Computed values

With PET-MAD-S 1.6 (machine-learned potential), we obtain for trigonal Cd₃MgSeTe₃ [P3m1] a volume of 33.2 Å³/atom.

Calculations on orthorhombic Ag-Cu compound Ag₇Cu [Pmmm] with PET-OMAD-S (machine-learned potential) yield a volume of 16.0 Å³/atom.

Calculations on tetragonal Ta-Al compound Ta₂Al₃ [I4/mmm] with PBEsol yield a volume of 16.4 Å³/atom.

Calculations on cubic Fe-Ni-Pd compound Fe₁₂NiPd₃ [Pm3̄m] with SOGGA yield a volume of 12.0 Å³/atom.